Computed values

Si(C6H4O2)3²⁻ (aq), octahedral, singlet, ligand bound by 6 phenolic O; ligand, in any protonation state: catecholate; B3LYP-D4/C-PCM with 12 explicit outer waters; mean bond length from Si to the ligand's phenolic O 1.793 Å; number of hydrogen bonds donated to the outer waters 0.00; number of hydrogen bonds accepted from the outer waters 6
[Si(C6H5O2)2(OH)2](aq), tetrahedral, singlet, ligand bound by 2 phenolic O, protonated at phenolic O ×2; ligand, in any protonation state: catecholate; B3LYP-D4/C-PCM with 12 explicit outer waters; mean bond length from Si to the ligand's phenolic O 1.644 Å; mean bond length from Si to hydroxide 1.622 Å; number of hydrogen bonds donated to the outer waters 4; number of hydrogen bonds accepted from the outer waters 5